r²SCAN gives LiLuPtGe (F-43m) (on the lattice of LiLuNiGe) an incompressibility of 191 GPa.

rev-vdW-DF2 gives Hf<sub>3</sub>SnSe<sub>7</sub>Te (P3m1, No. 156) (+1.6% biaxial strain in the (0001) plane) a strain-induced change in total energy of 4.620 meV atom⁻¹ and an avg. in-plane stress (+ = tension) of 1.857 GPa.